compound & space group & method & ⟨d⟩ from the Mg site to its 8 NNs [Å] \\
\hline
calcium magnesium aluminum oxide (CaMgAl$_2$O$_5$) & No. 8 & DFT (PBEsol) & 2.381 \\